Within r2SCAN, the H_{O} defect (site 3 of 4) in orthorhombic Ca3Mn2O7 in Cmc21, No. 36 (substituted fraction x = 1/28) (remark: not the ground state) is found to have a lattice constant a of 19.26 Å, a lattice constant b of 5.255 Å, a lattice constant c of 5.255 Å, a mean distance from the doped site to its 2 nearest neighbours of 1.835 Å and a change in volume per atom of 0.129 %.

tetragonal Li2CuSn2 in I41/amd, No. 141 was studied in SG4 (remark: doubtful: it includes the strain energy of another functional's geometry), where its energy of formation equals -0.34 eV/atom.

The (0001) surface plane of rhombohedral Ta4Nb3 in R-3m, No. 166 (13.2 Å slab) was studied in r²SCAN+SOC, where its density of states within about 0.2 eV of the Fermi level equals 1.184 states/eV per atom.

Within PBEsol, rhombohedral Pb4SnS2Se3 in R-3m, No. 166 is found to have a volume of 26.9 Å³/atom.

The Y_{Ca} defect in orthorhombic Sr2CaAu in Cmcm, No. 63 (substituted fraction x = 1/6) was studied in r2SCAN, where its substitution energy equals 0.45 eV.

Within r²SCAN+D3(BJ), a 2D form of monoclinic AsP3 in Pm, No. 6 (3 layers thick) (remark: doubtful) is found to have an electron affinity of 4.13 eV.

A film, in (100) orientation, of CrP2 (~7 Å thick) was studied in PBEsol, where its density of states within about 0.2 eV of the Fermi level equals 0.576 states/eV per atom.

The neutral Va_{O} defect (next to 2 Si) in orthorhombic HfGeSi2O8 in Immm, No. 71 (36 atoms per supercell) was studied in DD-r²SCANH, where its theoretical widest gap near the Fermi level equals 3.027 eV and its theoretical gap between filled and empty levels equals 3.027 eV.

Within r²SCAN+D3(BJ), the neutral H_{i} defect in rhombohedral Sr2SnI6 in R-3m, No. 166 (36-atom supercell, referenced to the pure elements) is found to have a defect formation energy of 2.00 eV.

Within MACE-MPA-0 (machine-learned potential), tetragonal TiRh2Si in I4/mmm, No. 139 is found to have a volume of 13.9 Å³/atom.

The (010) surface plane of monoclinic Ba3LaO4 in C2/m, No. 12 (5.7 Å slab) was studied in vdW-DF-cx (remark: doubtful: it includes the strain energy of another functional's geometry), where its surface energy equals 1.26 J/m2.

Within r2SCAN, the (001) surface plane of orthorhombic CoNi2 in Immm, No. 71 (3.7 Å slab) is found to have a net moment of 1.20 μB/atom.

The Al_{In} defect in orthorhombic Y2Sc3InN6 in Pmmm, No. 47 (substituted fraction x = 1/4) was studied in HSE06, where its theoretical widest gap near the Fermi level equals 1.484 eV and its theoretical gap between filled and empty levels equals 1.484 eV.

Within MACE-MPA-0 (machine-learned potential), the neutral Va_{O} defect (site 1 of 4) in orthorhombic NaNpCO5 in Pmn21, No. 31 (32-atom supercell, referenced to the pure elements) is found to have a defect formation energy of 4.74 eV.

Within HSE06, the (010) surface plane of orthorhombic MgZnS2 in Pmc21, No. 26 (20.3 Å slab) is found to have a mean distance to the nearest neighbour of 2.363 Å, a distance between the film's outermost nuclei of 18.41 Å and a shortest distance between two atoms of 2.329 Å.

Within LDA, cubic TiVRhGa in F-43m, No. 216 is found to have a net moment of 0.73 μB/atom.

The (11-20) surface plane of trigonal AlSiCN in P3m1, No. 156 (7.7 Å slab) was studied in PBEsol, where its ionization energy equals 5.23 eV.

The neutral Va_{Cd} defect in tetragonal BeCdSe2 in P-4m2, No. 115 (32 atoms per supercell) was studied in TPSS (remark: doubtful: the moment doesn't fit the electron count, so bands are partly filled on this k-mesh), where its net spin moment of the cell equals 1.704 μB and its largest spin moment on one atom equals 0.208 μB.

The Au_{Rh} defect (site 2 of 2) in hexagonal HfNbRh6 in P-6m2, No. 187 (substituted fraction x = 1/18) was studied in HSE06, where its substitution energy equals 0.64 eV.

The neutral Va_{Co} defect (11-fold site) in monoclinic Ti3Co2Pd2As4 in Pm, No. 6 (33 atoms per supercell) was studied in r2SCAN, where its mean outward shift of the defect site's first shell of neighbours equals -0.026 Å and its largest shift of a host atom equals 0.139 Å.

The (001) surface plane of orthorhombic MgTbNi in Cmcm, No. 63 (7.9 Å slab) was studied in SevenNet-0 (machine-learned potential), where its surface energy equals 0.89 J/m2.

Within HISS, the (10-10) surface of NaLi2LaP2 in P-3m1 (11.1 Å film) is found to have a theoretical smallest direct gap of 1.571 eV.

The (010) surface of Au5Cu in Amm2 (8.5 Å film) was studied in PET-OMat-S (machine-learned potential), where its surface energy equals 0.89 J/m2.

Within r2SCAN, the (10-10) surface plane of rhombohedral RbTlI2 in R-3m, No. 166 (8.7 Å slab) is found to have a surface energy of 0.20 J/m2.